S3Sc4Se in No. 221, Ti replacing Sc (next to 6 S), 1/16 substitution
functional: r²SCAN
remark: doubtful
substitution energy E_sub: 1.59 eV

AlC3HfTi5 in No. 160
functional: PBEsol
density of states within about 0.4 eV of the Fermi energy: 0.510 states/eV per atom

AuPdSi2Sr (100) in No. 119, 8.7 Å thick film
functional: PBEsol
density of states within about 0.2 eV of the Fermi energy: 0.581 states/eV per atom

K3Ag2F7 in Ccce, Au substituting for Ag, 1 in 4
functional: PBEsol
a: 6.165 Å
b-axis lattice constant: 21.72 Å
length of lattice vector c: 6.226 Å
average nearest-neighbor distance at the 6-coordinate dopant site: 2.173 Å
atomic volume change ΔΩ/Ω0: 3.392 %

Ag5Cu2Au in Pmm2
functional: EAM (force field)
incompressibility: 115 GPa

In2OY4 in No. 139, neutral Y on the In site, 35 atoms per supercell, pure elements as reference
functional: PBEsol
ΔEf: 2.97 eV

Fe3GaSn2 in No. 191, neutral Sn on the Ga site, 36 atoms per supercell, pure elements as reference
functional: OFR2
remark: doubtful: it includes the strain energy of another functional's geometry
ΔEf: 0.23 eV

GaIn5N4Sb2 in No. 8
functional: PBEsol
incompressibility: 89 GPa

Na2O4PTl in No. 121, F replacing O, 1/16 substitution
functional: r²SCAN+D4
calculated largest spacing between adjacent energy levels near the Fermi level: 3.461 eV
calculated occupied-unoccupied gap: 0.000 eV

wurtzite InAs in P63mc, Li substituting for In, 1 in 18
functional: AM05
remark: doubtful: it includes the strain energy of another functional's geometry
substitution energy E_sub: 1.06 eV

AuO in I41/a, (110) surface, 9.6 Å film
functional: r²SCAN
average distance from each atom to its closest neighbor: 2.006 Å
film thickness (nucleus to nucleus): 8.922 Å
minimum interatomic distance: 1.920 Å

Pt2RhRu5 (11-20) in No. 156, 6.8 Å thick film
functional: MS0
vacuum work function: 4.64 eV

Al3Cu2 (11-20) in No. 164, 6.1 Å thick film
functional: HSE06
vacuum work function: 4.62 eV

NbO4V (001) in No. 12, 12.5 Å thick film
functional: r²SCAN
E_vac − E_CBM: 3.93 eV

BiGaO3 (001) in No. 14, 15.1 Å thick film
functional: r²SCAN+rVV10
E_vac − E_CBM: 2.67 eV

In5PdZr in No. 123, Ni replacing Pd, 16.7% Ni doping
functional: HSE06
density of states within about 0.4 eV of the Fermi energy: 0.398 states/eV per atom

Mg2Rh3In in P4/mmm, (110) surface, 4.4 Å film
functional: r²SCAN
vacuum work function: 4.16 eV

Ge3Sn2 in No. 8, neutral Sn vacancy (site 4 of 4), 30-atom host supercell, Sn-rich regime
functional: r²SCAN+D3(BJ)
ΔEf: 2.82 eV

anticotunnite magnesium silicide, Ba replacing Mg (12-fold site), 1/16 substitution
functional: optPBE-vdW
substitution energy E_sub: 0.69 eV

Ag2Cr2Se6Ti (10-10) in No. 162, 10.8 Å thick film
functional: PBEsol+DMFT
maximum PM-phase persistent d-shell moment: 3.279 μ_B
max. instantaneous d moment: 3.511 μ_B

SnAs (tin arsenide), (10-10) slab, thickness: approx. 10 Å
functional: HSE06
vacuum work function: 4.85 eV

Hg2SSeTe2Zn2 in No. 1
functional: Stillinger-Weber (force field)
speed of sound (shear waves, polycrystal): 1.815 km s⁻¹
ΘD (elastic): 201.5 K

AuGa2La3 (110) in No. 123, 7.9 Å thick film
functional: rMS-RPBEl
vacuum work function: 2.93 eV

Cs4O4Rh in No. 87, F replacing O, 1/16 substitution
functional: r²SCAN
remark: not the ground state; doubtful: two programs disagree under PBEsol
cell spin magnetic moment: 9 μ_B